DFT results

| Formula | Case | Theory | Remark | Ti 2p3/2 binding energy shift relative to the substrate peak [eV] | ΔBE_initial(Ti 2p3/2) vs. substrate peak [eV] | Final-state term of ΔEB(Ti 2p3/2) relative to the substrate peak [eV] |
|---|---|---|---|---|---|---|
| TiN(111) with a complete NH monolayer at the would-be N positions | Ti atom (in F3Ti; bonded to 3 F, and to N of the surface) of the adsorbed product of the step N-H* + TiF4 → N-TiF3* + HF, coverage 1.08 × 10¹⁴ cm⁻² | r2SCAN ΔSCF on r2SCAN+rVV10 geometries | its lab check passed, but had no case like this; an idealized termination; the product may have lower forms; less sure for a transition metal in a compound | 1.64 | 1.35 | 0.29 |